When an ordered monolayer of the alkyne C12H5F17 (R-C≡CH → RCC* + ½ H2, R = 1H,1H,2H,2H-perfluorodecyl) on bare Ni(111) substrate (2.75 molecules per nm², 1 per cell) is calculated with r2SCAN+rVV10 on rev-vdW-DF2 geometries (remark: not checked against measurements), the reaction energy per molecule (from the uncoated surface and the gas, negative if favourable) is -2.79 eV and the work function of the uncoated surface is 5.01 eV.
When an ordered monolayer of the amine C10H6F17N (R-NH2 → RNH2*, R = 1H,1H,2H,2H-perfluorodecyl) on bare wurtzite ZnO(10-10) (2.39 molecules per nm², 2 per cell) is calculated with rev-vdW-DF2 (remark: not checked against measurements), the reaction energy per molecule (from the uncoated surface and the gas, negative if favourable) is -2.19 eV and the reaction energy per area (from the uncoated surface and the gas, negative if favourable) is -5.2 eV/nm².
We ran optB88-vdW on rev-vdW-DF2 geometries on an ordered monolayer of the sulfonic acid C12H26O3S (R-SO3H → RSO3* + ½ H2, R = dodecyl) on bare Al(111) substrate (3.63 molecules per nm², 1 per cell) (remark: not checked against measurements; a thicker slab binds a little more weakly) and found that its reaction energy per molecule (from the uncoated surface and the gas, negative if favourable) is -3.62 eV.
We ran BEEF-vdW on rev-vdW-DF2 geometries on an ordered monolayer of the carboxylic acid C7H6O2 (R-COOH → RCOO* + ½ H2, R = phenyl) on bare Ti(0001) substrate (3.37 molecules per nm², 1 per cell) (remark: not checked against measurements; r2SCAN+rVV10's magnetism here may be an artefact; a carboxylate has bent over, and binds through its carbon too; without spin, though the layer may be magnetic) and found that its reaction energy per molecule (from the uncoated surface and the gas, negative if favourable) is -4.63 eV.
When an ordered monolayer of the phosphonic acid C7H9O3P (R-PO(OH)2 → RPO3H* + H*, R = benzyl, H* on a surface anion) on clean rutile TiO₂(110) slab (5.23 molecules per nm², 2 per cell) is calculated with rev-vdW-DF2 (remark: not checked against measurements; sensitive to the slab's thickness; not every molecule is bonded to the surface; protons moved, so the layer isn't quite the equation's product), the reaction energy per molecule (from the uncoated surface and the gas, negative if favourable) is -2.05 eV and the reaction energy per area (from the uncoated surface and the gas, negative if favourable) is -10.7 eV/nm².
We ran optB88-vdW on rev-vdW-DF2 geometries on an ordered monolayer of the carboxylic acid C12H24O3 (R-COOH → RCOO* + ½ H2, R = 11-hydroxyundecyl) on bare Ag(111) substrate (4.63 molecules per nm², 1 per cell) (remark: not checked against measurements) and found that its reaction energy per molecule (from the uncoated surface and the gas, negative if favourable) is -1.68 eV.
We ran BEEF-vdW on rev-vdW-DF2 geometries on an ordered monolayer of the carboxylic acid C13H10O2 (R-COOH → RCOO* + H*, R = biphenyl-4-yl, H* on a surface anion) on bare rutile SnO2(110) (4.66 molecules per nm², 2 per cell) (remark: not checked against measurements; sensitive to the slab's thickness; not every molecule is bonded to the surface; protons moved, so the layer isn't quite the equation's product) and found that its reaction energy per molecule (from the uncoated surface and the gas, negative if favourable) is -2.09 eV.
We ran rev-vdW-DF2 on an ordered monolayer of the phosphonic acid C11H25O4P (R-PO(OH)2 → RPO3H* + ½ H2, R = 11-hydroxyundecyl) on bare Ta(110) substrate (4.35 molecules per nm², 1 per cell) (remark: not checked against measurements) and found that its reaction energy per molecule (from the uncoated surface and the gas, negative if favourable) is -3.98 eV, its reaction energy per area (from the uncoated surface and the gas, negative if favourable) is -17.3 eV/nm² and its work function of the uncoated surface is 4.98 eV.
When an ordered monolayer of the phosphonic acid C12H27O3P (R-PO(OH)2 → RPO3H* + H*, R = dodecyl, H* on a surface anion) on adsorbate-free β-phase Ga₂O₃(010) (2.91 molecules per nm², 2 per cell) is calculated with optB88-vdW on rev-vdW-DF2 geometries (remark: not checked against measurements; the uncoated surface has a lower, rebuilt form; protons moved, so the layer isn't quite the equation's product; includes a rearrangement of the surface), the reaction energy per molecule (from the uncoated surface and the gas, negative if favourable) is -5.18 eV.
We ran r2SCAN+rVV10 on rev-vdW-DF2 geometries on an ordered monolayer of the phosphonic acid C4H11O3P (R-PO(OH)2 → RPO3H* + H*, R = butyl, H* on a surface anion) on bare tetragonal SrTiO3(001), TiO2-ended (2.2 molecules per nm², 2 per cell) (remark: not checked against measurements) and found that its reaction energy per molecule (from the uncoated surface and the gas, negative if favourable) is -3.68 eV.
We ran r2SCAN+rVV10 on rev-vdW-DF2 geometries on an ordered monolayer of the thiol C11H25NS (R-SH → RS* + ½ H2, R = 11-aminoundecyl) on bare Ir(111) substrate (5.24 molecules per nm², 1 per cell) (remark: not checked against measurements; a thicker slab probably binds a little more strongly) and found that its reaction energy per molecule (from the uncoated surface and the gas, negative if favourable) is -2.65 eV.
We ran optB88-vdW on rev-vdW-DF2 geometries on an ordered monolayer of the alcohol C10H5F17O (R-OH → RO* + H*, R = 1H,1H,2H,2H-perfluorodecyl, H* on a surface anion) on clean MgO(100) (3.79 molecules per nm², 2 per cell) (remark: not checked against measurements; protons moved, so the layer isn't quite the equation's product) and found that its reaction energy per molecule (from the uncoated surface and the gas, negative if favourable) is -1.97 eV.
When an ordered monolayer of the alcohol C4H10O (R-OH → RO* + H*, R = butyl, H* on a surface anion) on bare AlN(10-10) (2.59 molecules per nm², 2 per cell) is calculated with optB88-vdW on rev-vdW-DF2 geometries (remark: not checked against measurements), the reaction energy per molecule (from the uncoated surface and the gas, negative if favourable) is -3.66 eV.
When an ordered monolayer of the phosphonic acid C11H23O3P (R-PO(OH)2 → RPO3H* + H*, R = undec-10-enyl, H* on a surface anion) on bare monoclinic WO3(001) (1.84 molecules per nm², 1 per cell) is calculated with r2SCAN+rVV10 on rev-vdW-DF2 geometries (remark: not checked against measurements; protons moved, so the layer isn't quite the equation's product), the reaction energy per molecule (from the uncoated surface and the gas, negative if favourable) is -2.85 eV.
When an ordered monolayer of the alkyne C8H6 (R-C≡CH → RCC* + ½ H2, R = phenyl) on clean NiAl(110) (4.33 molecules per nm², 2 per cell) is calculated with r2SCAN+rVV10 on rev-vdW-DF2 geometries (remark: not checked against measurements), the reaction energy per molecule (from the uncoated surface and the gas, negative if favourable) is -1.71 eV and the work function of the uncoated surface is 4.87 eV.
When an ordered monolayer of the aminosilane C10H12F5NSi (O-H* + R-SiMe2(NMe2) → O-SiMe2R* + HNMe2, R = pentafluorophenyl) on β-Si3N4(0001) with 6.0 OH and 6.0 NH per nm² (2 molecules per nm², 1 per cell) is calculated with optB88-vdW on rev-vdW-DF2 geometries (remark: not checked against measurements; the uncoated surface has a lower, rebuilt form), the reaction energy per molecule (from the uncoated surface and the gas, negative if favourable) is -1.42 eV.